Task: estimate the DFT (r2SCAN) result for Sc3CoSn3Ge2 (P-62m, no. 189).
Answer: E_form -0.42 eV/atom

Q: What does DFT-PBEsol give for Zr2MnZn (P4/mmm)?
A: The E_form is -0.14 eV/atom.

Task: estimate the r2SCAN+SOC result for Ti2Ta3Si4 (P2_1/c, no. 14).
Answer: E_form -0.70 eV/atom

Q: What does DFT (LDA) give for Hf2Ni4ZnGa (P-3m1, no. 164) (remark: doubtful: it includes the strain energy of another functional's geometry)?
A: The E_form is -0.54 eV/atom.

Q: What does hybrid DFT (HSE06) give for Ag3TaS3Te (R3m, no. 160)?
A: The E_form is -0.55 eV/atom.

Task: estimate the DFT-PBEsol result for CuIn3Sb2Te2 (P-4m2, no. 115).
Answer: E_form -0.14 eV/atom

Task: estimate the LAK result for Ge2SbTe2Se (Pm, no. 6) (remark: doubtful: it includes the strain energy of another functional's geometry).
Answer: E_form 0.06 eV/atom

Q: What does RPA@r2SCAN give for Zr2CrAg (P4/mmm, no. 123)?
A: The E_form is 0.06 eV/atom.

Task: estimate the GAM result for Cd4STe3 (P3m1).
Answer: E_form -0.40 eV/atom

Q: What does PBEsol+D3(BJ)+SOC give for ordered Cd0.4Zn0.6Se (I-4m2, no. 119) (remark: doubtful: it includes the strain energy of another functional's geometry)?
A: The E_form is -0.53 eV/atom.

Q: What does DFT-PBEsol give for Mn4GeC2As (P-6m2)?
A: The E_form is -0.14 eV/atom.

Q: What does SOGGA give for Nb3Ta2W3 (Immm)?
A: The E_form is -0.04 eV/atom.

Task: estimate the DFT (r2SCAN) result for FeCuSi (P6_3/mmc, no. 194) (remark: not the ground state; doubtful).
Answer: E_form 0.02 eV/atom

Q: What does MACE-MPA-0 (machine-learned potential) give for Mn2Hg2SeTe3 (P3m1)?
A: The E_form is -0.17 eV/atom.

Task: estimate the SCAN result for AgMnF3 (Pm-3m, no. 221).
Answer: E_form -2.12 eV/atom

Task: estimate the DFT (LDA) result for ordered AgSn0.5Ge0.5Te2 (Fmm2, no. 42) (remark: doubtful: it includes the strain energy of another functional's geometry).
Answer: E_form 0.00 eV/atom

Task: estimate the DFT-PBEsol result for Cs4CuHgAs2 (C2/m, no. 12).
Answer: E_form -0.28 eV/atom

Q: What does PET-OMat-S (machine-learned potential) give for YPd2 (Fd-3m, no. 227)?
A: The E_form is -0.81 eV/atom.

Task: estimate the GAM result for HfWO5 (Cm, no. 8) (remark: doubtful: it includes the strain energy of another functional's geometry).
Answer: E_form -2.21 eV/atom

Task: estimate the DFT-PBEsol result for LuVF6 (Fm-3m, no. 225).
Answer: E_form -3.38 eV/atom

Q: What does DFT-PBEsol give for Sr2LuFeO6 (Fm-3m)?
A: The E_form is -2.53 eV/atom.

Q: What does r2SCAN+D3(BJ) give for Zr3VC3N (R3m, no. 160)?
A: The E_form is -1.17 eV/atom.

Task: estimate the hybrid DFT (HSE06) result for ScAgSnS4 (Imma, no. 74).
Answer: E_form -1.02 eV/atom

Task: estimate the DFT-PBEsol result for Y4Ir7Si6 (Im-3m, no. 229).
Answer: E_form -1.06 eV/atom